DFT results

Ti-O bond breaking by H<sub>2</sub>PO<sub>4</sub>⁻(aq) in TiO<sub>2</sub> modeled as a Ti(OH)<sub>3</sub>-OTi(OH)<sub>3</sub> cluster, microsolvated by 3 extra waters, 1 mol/L etchant, metal binds the entering ligand first; LC-ωPBE-D3(BJ)/SMD//B3LYP-D4 (remark: this method missed its lab check; includes the metal's uptake of water; the metal may hold too few waters; forms with a further bridge, which can be much lower, were left out); relative free energy of the pre-cleavage intermediate carrying a new non-aqua ligand on the metal (25 °C, sum of isolated reactants set to zero) -38.1 kJ mol⁻¹; Gibbs free energy of TS2 (Ti–O bond cleavage) relative to the separated reactants at 25 °C 6.3 kJ mol⁻¹; free energy of the product complex with respect to the isolated reactants at 25 °C -1.4 kJ mol⁻¹
amorphous In-Ga-Zn oxide (In:Ga:Zn = 1:1:2), Ga atom (bonded to 4 O; 3.83 Å from the defect) at an O vacancy (charge 0; the missing O was bonded to 1 In and 2 Zn; nearest metals Zn at 1.6 Å, Zn at 1.6 Å, In at 2.1 Å, Zn at 2.8 Å and In at 3.0 Å); r2SCAN (remark: not checked against measurements; a learned potential made the glass; with the core hole its sign may differ); ΔE<sub>B</sub>(Ga 1s, initial state) with respect to the pristine-film Ga average 0.20 eV; defect-induced initial-state shift in the Ga 1s binding energy of the same atom -0.04 eV